First-principles data

We ran r²SCAN on orthorhombic calcium stannate (remark: without LO-TO splitting) and found that its highest-frequency Γ mode without LO–TO splitting is 725 1/cm.
When VAsP [C2/m, monoclinic] is calculated with PET-OMAD-S (machine-learned potential) (remark: without LO-TO splitting), the highest-frequency Γ mode without LO–TO splitting is 400 1/cm.